Computed values

[DFT (r2SCAN)] a-In–Ga–Zn–O with cation ratio In:Ga:Zn = 1:3:2, Zn atom (bonded to 4 O; 3.24 Å from the defect) at an O vacancy (charge 0; the missing O was bonded to 1 In, 1 Ga and 1 Zn; nearest metals Zn at 1.7 Å, In at 2.0 Å, Ga at 2.6 Å, Zn at 3.2 Å and Ga at 3.6 Å) (remark: such values missed their lab check; a learned potential made the glass): ⁶⁷Zn quadrupole coupling C_Q (eQV_zz/h) = 25.3 MHz, EFG tensor asymmetry = 0.53
[HSE06 on r2SCAN geometries] amorphous gallium zinc oxide with an atomic Ga:Zn ratio of 2:1, Zn atom (bonded to 4 O; to 5 O without the defect; 2.57 Å from the defect) at an O vacancy (charge +2; the missing O was bonded to 2 Ga and 2 Zn; nearest metals Ga at 1.8 Å, Zn at 2.3 Å, Zn at 2.6 Å, Ga at 2.6 Å and Zn at 3.0 Å) (remark: such values missed their lab check; a learned potential made the glass; includes a lasting rearrangement of the glass): ⁶⁷Zn quadrupole coupling C_Q (eQV_zz/h) = 23.6 MHz
[r2SCAN with semicore states] a-In–Ga–Zn–O with cation ratio In:Ga:Zn = 5:1:3, Zn atom (bonded to 4 O at 1.91 to 2.08 Å), melt-quench model no. 1, without defects (remark: such values missed their lab check; a learned potential made the glass): ⁶⁷Zn quadrupole coupling C_Q (eQV_zz/h) = 11.5 MHz
[LAK on r2SCAN geometries] amorphous Ga-Zn oxide (Ga:Zn = 1:1), Zn atom (bonded to 3 O; to 4 O without the defect; 2.77 Å from the defect) at an O vacancy (charge +2; the missing O was bonded to 2 Ga and 2 Zn; nearest metals Ga at 1.8 Å, Ga at 2.4 Å, Zn at 2.5 Å, Zn at 2.8 Å and Zn at 2.8 Å) (remark: such values missed their lab check; a learned potential made the glass; includes a lasting rearrangement of the glass): ⁶⁷Zn quadrupole coupling C_Q (eQV_zz/h) = 53.4 MHz
[HSE06 on r2SCAN geometries] a-InGaZnO4, Zn atom (bonded to 5 O at 1.98 to 2.27 Å), melt-quench model no. 3, without defects (remark: such values missed their lab check; a learned potential made the glass): ⁶⁷Zn quadrupole coupling C_Q (eQV_zz/h) = 26.1 MHz
[LAK on r2SCAN geometries] a-In–Ga–Zn–O with cation ratio In:Ga:Zn = 10:1:1, Zn atom (bonded to 4 O; 3.35 Å from the defect) at an O vacancy (charge 0; the missing O was bonded to 3 In; nearest metals In at 2.0 Å, In at 2.1 Å, In at 2.3 Å, In at 2.9 Å and Zn at 3.2 Å) (remark: such values missed their lab check; a learned potential made the glass; it may ionize in a larger cell): ⁶⁷Zn quadrupole coupling C_Q (eQV_zz/h) = 27.4 MHz
[DFT (r2SCAN)] a-In–Ga–Zn–O with cation ratio In:Ga:Zn = 2:1:1, Zn atom (bonded to 4 O; 3.65 Å from the defect) at an O vacancy holding one H (charge -1; as H on metal; the missing O was bonded to 3 In and 1 Zn; nearest metals Zn at 1.9 Å, In at 2.2 Å, In at 2.2 Å, In at 2.8 Å and Zn at 3.5 Å) (remark: such values missed their lab check; a learned potential made the glass; it may ionize in a larger cell; metals trap two of the electrons, and in HSE06 such forms are almost never as stable as charge +1): ⁶⁷Zn quadrupole coupling C_Q (eQV_zz/h) = 24.3 MHz, EFG tensor asymmetry = 0.46
[LAK on r2SCAN geometries] amorphous indium zinc oxide with an atomic In:Zn ratio of 1:5, Zn atom (bonded to 4 O; 3.49 Å from the defect) at interstitial H (charge +1; as a hydroxyl; nearest metals Zn at 2.5 Å, Zn at 2.5 Å, Zn at 2.5 Å, Zn at 2.6 Å and Zn at 2.7 Å) (remark: such values missed their lab check; a learned potential made the glass): ⁶⁷Zn quadrupole coupling C_Q (eQV_zz/h) = -20.4 MHz
[LAK on r2SCAN geometries] amorphous gallium zinc oxide with an atomic Ga:Zn ratio of 1:2, Zn atom (bonded to 4 O; 2.51 Å from the defect) at interstitial H (charge +1; as a hydroxyl; nearest metals Ga at 2.4 Å, Zn at 2.5 Å, Zn at 2.6 Å, Ga at 2.8 Å and Zn at 3.1 Å) (remark: such values missed their lab check; a learned potential made the glass): ⁶⁷Zn quadrupole coupling C_Q (eQV_zz/h) = -18.9 MHz
[DFT (r2SCAN)] a-In–Ga–Zn–O with cation ratio In:Ga:Zn = 2:1:3, Zn atom (bonded to 4 O; 3.45 Å from the defect) at an O vacancy holding one H (charge -1; as H on metal; the missing O was bonded to 2 In and 1 Zn; nearest metals Zn at 1.8 Å, In at 2.1 Å, In at 2.3 Å, In at 3.3 Å and In at 3.4 Å) (remark: such values missed their lab check; a learned potential made the glass; metals trap two of the electrons, and in HSE06 such forms are almost never as stable as charge +1; includes a lasting rearrangement of the glass): ⁶⁷Zn quadrupole coupling C_Q (eQV_zz/h) = -13.5 MHz, EFG tensor asymmetry = 0.64
[LAK on r2SCAN geometries] a-In–Ga–Zn–O with cation ratio In:Ga:Zn = 4:2:3, Zn atom (bonded to 4 O; 3.76 Å from the defect) at interstitial H (charge +1; as a hydroxyl; nearest metals Ga at 2.4 Å, In at 2.7 Å, Ga at 2.8 Å, In at 2.8 Å and In at 2.8 Å) (remark: such values missed their lab check; a learned potential made the glass): ⁶⁷Zn quadrupole coupling C_Q (eQV_zz/h) = -22.5 MHz
[LAK on r2SCAN geometries] a-In–Ga–Zn–O with cation ratio In:Ga:Zn = 5:1:6, Zn atom (bonded to 4 O; 3.84 Å from the defect) at an O vacancy holding one H (charge -1; as H on metal; the missing O was bonded to 2 In and 2 Zn; nearest metals Zn at 2.0 Å, Zn at 2.1 Å, In at 2.1 Å, In at 2.3 Å and In at 3.7 Å) (remark: such values missed their lab check; a learned potential made the glass; metals trap two of the electrons, and in HSE06 such forms are almost never as stable as charge +1; includes a lasting rearrangement of the glass): ⁶⁷Zn quadrupole coupling C_Q (eQV_zz/h) = -21.3 MHz
[DFT (r2SCAN)] a-In–Ga–Zn–O with cation ratio In:Ga:Zn = 3:1:2, Zn atom (bonded to 4 O; 3.75 Å from the defect) at an O vacancy (charge 0; the missing O was bonded to 2 In, 1 Ga and 1 Zn; nearest metals Ga at 1.5 Å, In at 1.9 Å, Zn at 2.0 Å, In at 2.6 Å and Ga at 3.0 Å) (remark: such values missed their lab check; a learned potential made the glass): ⁶⁷Zn quadrupole coupling C_Q (eQV_zz/h) = -13.1 MHz, EFG tensor asymmetry = 0.67
[DFT (r2SCAN)] a-In–Ga–Zn–O with cation ratio In:Ga:Zn = 2:2:1, Zn atom (bonded to 4 O; 3.35 Å from the defect) at interstitial H (charge +1; as a hydroxyl; nearest metals Zn at 2.5 Å, Zn at 2.6 Å, Ga at 2.7 Å, In at 2.7 Å and In at 2.9 Å) (remark: such values missed their lab check; a learned potential made the glass): ⁶⁷Zn quadrupole coupling C_Q (eQV_zz/h) = -19.4 MHz, EFG tensor asymmetry = 0.69
[LAK on r2SCAN geometries] a-In–Ga–Zn–O with cation ratio In:Ga:Zn = 1:3:6, Zn atom (neighbours O at 1.85, 1.90 and 1.91 Å; nearest metal Zn at 2.97 Å; 2.32 Å from the defect) at an O vacancy (charge +2; the missing O was bonded to 1 In, 2 Ga and 1 Zn; nearest metals Zn at 2.3 Å, In at 2.6 Å, Ga at 2.8 Å, Ga at 2.9 Å and Ga at 3.1 Å) (remark: such values missed their lab check; a learned potential made the glass): ⁶⁷Zn quadrupole coupling C_Q (eQV_zz/h) = 58.6 MHz, EFG tensor asymmetry = 0.13
[HSE06 on r2SCAN geometries] amorphous indium zinc oxide with an atomic In:Zn ratio of 5:1, Zn atom (bonded to 5 O; 3.44 Å from the defect) at interstitial H (charge -1; as a hydroxyl; nearest metals Zn at 2.1 Å, In at 2.5 Å, In at 2.5 Å, In at 2.6 Å and In at 3.2 Å) (remark: such values missed their lab check; a learned potential made the glass; it may ionize in a larger cell; metals trap two of the electrons, and in HSE06 such forms are almost never as stable as charge +1): ⁶⁷Zn quadrupole coupling C_Q (eQV_zz/h) = -19.9 MHz
[HSE06 on r2SCAN geometries] a-In–Ga–Zn–O with cation ratio In:Ga:Zn = 2:1:2, Zn atom (bonded to 4 O; 2.67 Å from the defect) at an O vacancy holding two H (charge +2; as one H on metal and a hydroxyl; the missing O was bonded to 1 In, 1 Ga and 2 Zn; nearest metals Zn at 1.8 Å, Zn at 2.0 Å, Ga at 2.2 Å, In at 2.9 Å and Zn at 3.3 Å) (remark: such values missed their lab check; a learned potential made the glass): ⁶⁷Zn quadrupole coupling C_Q (eQV_zz/h) = -23.0 MHz
[LAK on r2SCAN geometries] amorphous gallium zinc oxide with an atomic Ga:Zn ratio of 1:5, Zn atom (bonded to 4 O; 3.97 Å from the defect) at an O vacancy holding two H (charge 0; as two H on metals; the missing O was bonded to 4 Zn; nearest metals Zn at 1.7 Å, Zn at 1.8 Å, Zn at 2.8 Å, Zn at 2.9 Å and Zn at 3.7 Å) (remark: such values missed their lab check; a learned potential made the glass): ⁶⁷Zn quadrupole coupling C_Q (eQV_zz/h) = 8.5 MHz
[HSE06 on r2SCAN geometries] amorphous indium zinc oxide with an atomic In:Zn ratio of 1:1, Zn atom (bonded to 4 O and 1 H; to 4 O without the defect; 2.01 Å from the defect) at interstitial H (charge -1; as H on metal; nearest metals Zn at 1.8 Å, In at 1.9 Å, Zn at 2.0 Å, Zn at 3.0 Å and In at 3.1 Å) (remark: such values missed their lab check; a learned potential made the glass; it may ionize in a larger cell; usually not the lowest form at this charge): ⁶⁷Zn quadrupole coupling C_Q (eQV_zz/h) = -7.6 MHz
[HSE06 on r2SCAN geometries] amorphous In-Ga-Zn oxide (In:Ga:Zn = 1:1:4), Zn atom (bonded to 4 O at 1.93 to 2.00 Å), defect-free, quenched sample 4 (remark: such values missed their lab check; a learned potential made the glass; the sign means little, as η is near 1): ⁶⁷Zn quadrupole coupling C_Q (eQV_zz/h) = 9.8 MHz
[r2SCAN with semicore states] amorphous indium zinc oxide with an atomic In:Zn ratio of 1:2, Zn atom (bonded to 4 O at 1.99 to 2.04 Å), melt-quench model no. 1, without defects (remark: such values missed their lab check; a learned potential made the glass): ⁶⁷Zn quadrupole coupling C_Q (eQV_zz/h) = -18.5 MHz
[HSE06 on r2SCAN geometries] amorphous indium zinc oxide with an atomic In:Zn ratio of 1:3, Zn atom (bonded to 5 O; 3.99 Å from the defect) at interstitial H (charge -1; as H on metal; nearest metals Zn at 1.8 Å, Zn at 1.9 Å, In at 2.1 Å, Zn at 2.9 Å and Zn at 3.0 Å) (remark: such values missed their lab check; a learned potential made the glass; usually not the lowest form at this charge): ⁶⁷Zn quadrupole coupling C_Q (eQV_zz/h) = -22.6 MHz
[HSE06 on r2SCAN geometries] a-In–Ga–Zn–O with cation ratio In:Ga:Zn = 1:2:1, Zn atom (bonded to 4 O; 3.92 Å from the defect) at an O vacancy (charge +2; the missing O was bonded to 1 In and 2 Ga; nearest metals Ga at 2.1 Å, In at 2.4 Å, Ga at 2.5 Å, Ga at 3.2 Å and Ga at 3.4 Å) (remark: such values missed their lab check; a learned potential made the glass): ⁶⁷Zn quadrupole coupling C_Q (eQV_zz/h) = -26.9 MHz
[HSE06 on r2SCAN geometries] amorphous In-Ga-Zn oxide (In:Ga:Zn = 1:1:2), Zn atom (bonded to 4 O at 1.89 to 2.01 Å), defect-free, quenched sample 6 (remark: such values missed their lab check; a learned potential made the glass): ⁶⁷Zn quadrupole coupling C_Q (eQV_zz/h) = -21.7 MHz